First-principles data

Ba4 Cu1 H12 Zn1 in Cmmm
functional: MACE-MPA-0 (machine-learned potential)
bulk elastic modulus: 40 GPa

Mn2Fe2Co in Fmmm
functional: DFT-r2SCAN
remark: doubtful: it relaxed to a cell whose proportions differ from the given one's by over 8%
bulk elastic modulus: 140 GPa